Calculated properties

| Compound | Space group | System | Functional | ΔHf (EF = E_VBM + Eg/2) [eV] |
|---|---|---|---|---|
| NbInO₄ | P2/c, No. 13 | Mg_In center, defect formation energy minimized over growth conditions | r2SCAN with HSE06 band edges | 0.24 |